Simulation summary

[r2SCAN] Ta4NbRu3 (space group P4/mmm): n(Ta 5d) per atom summed over filled states = 3.8, band center ε_5d − E_F of occupied Ta states = -3.26 eV, n(Nb 4d) per atom summed over filled states = 4.6, band center ε_4d − E_F of occupied Nb states = -2.40 eV, n(Ru 4d) per atom summed over filled states = 7.3, band center ε_4d − E_F of occupied Ru states = -3.59 eV
[r2SCAN] tetragonal zinc aluminum selenide (ZnAl₂Se₄) (space group P4̄2m): n(Zn 3d) per atom summed over filled states = 10, barycentre of the filled part of the Zn 3d band referenced to the valence band edge E_v = -6.25 eV, n(Al 3p) per atom summed over filled states = 1.6, n(Se 4p) per atom summed over filled states = 4.7, barycentre of the filled part of the Se 4p band referenced to the valence band edge E_v = -2.25 eV
[r2SCAN] Y2Ni4In3 (space group Cmce): interband contribution to ε_2 at 0.5 eV = 85, interband contribution to ε_2 at 0.75 eV = 43, interband contribution to ε_2 at 1 eV = 27, interband contribution to ε_2 at 1.25 eV = 26, interband contribution to ε_2 at 1.5 eV = 23, interband contribution to ε_2 at 2 eV = 15
[r2SCAN] NaCaTlPb (space group F-43m): absorption cross section per particle volume (C_abs/V) for a small sphere immersed in water, 400 to 700 nm = 45 μm²/μm³, absorption cross section per particle volume (C_abs/V) for a small sphere immersed in water, 700 to 1350 nm = 1.4 μm²/μm³
[r2SCAN] tetragonal LaIr₂SnSb (space group P4/nmm): interband contribution to ε_2 at 0.5 eV = 42, interband contribution to ε_2 at 0.75 eV = 32, interband contribution to ε_2 at 1 eV = 25, interband contribution to ε_2 at 1.25 eV = 22, interband contribution to ε_2 at 1.5 eV = 17, interband contribution to ε_2 at 2 eV = 12
[r2SCAN+rVV10] triclinic C₂₂H₃₀CdCl₂N₁₀O₆S₂ (space group P1̄): electric field gradient (EFG) V_zz at chlorine nuclei = 6.93 ×10²¹ V/m², asymmetry parameter η of the Cl EFG tensor = 0.35, Cl quadrupolar coupling constant C_Q (absolute value) = 13.7 MHz, highest ν_NQR(Cl) = 6.98 MHz
[r2SCAN] monoclinic LaPdCu (space group C2/m): ρλ figure of merit along the worst transport axis = 21.9 ×10⁻¹⁶ Ω m²
[r2SCAN] Sr2Ir (space group C2/m): absorption cross section per particle volume (C_abs/V) for a small sphere immersed in water, 400 to 700 nm = 20 μm²/μm³, absorption cross section per particle volume (C_abs/V) for a small sphere immersed in water, 700 to 1350 nm = 7.9 μm²/μm³
[r2SCAN+rVV10] C6H6N2O (space group P21/c): m*_DOS (electrons) = 3.9 m₀, effective density of states in the conduction band at 300 K = 1.9e+20 cm^-3, energy separation to the next conduction band = 0.00 eV, effective mass (holes) = 7.2 m₀, m_dh* = 7.1 m₀, effective density of states at the valence band edge at 300 K = 4.8e+20 cm^-3
[r2SCAN] tetragonal YCoGe₃ (space group I4mm): 450 nm reflectance = 55 %, 550 nm reflectance = 58 %, 633 nm reflectance = 59 %, 650 nm reflectance = 59 %
[r2SCAN] orthorhombic HfNbSi (space group Pnma): interband contribution to ε_2 at 3 eV = 14, interband contribution to ε_2 at 5 eV = 10
[r2SCAN] orthorhombic Cu₄Zn₂Ge (space group Cmmm): ρλ figure of merit along the worst transport axis = 10.2 ×10⁻¹⁶ Ω m²
[r2SCAN + SOC] monoclinic Rb₂In₂Sb₂O (space group C2/m): energy separation of the spin-split valence bands = 0.00 meV, valence-band spin-splitting coefficient α = 0.00 eV Å, spin-splitting energy ΔE (CB) = 0.00 meV, spin-splitting parameter α of the conduction band = 0.00 eV Å
[r2SCAN] Ag6AuSb (space group P-1): Fermi-level density of states = 0.22 per eV per atom
[r2SCAN+rVV10] Ba6AsP2 (space group C2/m): net magnetization = 0.026 T, spin polarization of the density of states at the Fermi level = -17 %
[r2SCAN] NaNd2RuO6 (space group P21/c): bulk elastic modulus = 126 GPa